DFT results

Calculations on a Fe_{Al} center in alpha-aluminium oxide in R-3c (charge -2, spin 3/2, about C3 symmetry) with hybrid DFT (HSE06) yield a total spin-up minus spin-down population of the Al atoms of 0.01 electrons, a total spin-up minus spin-down population of the Fe atoms of 2.81 electrons and a total spin-up minus spin-down population of the O atoms of 0.18 electrons.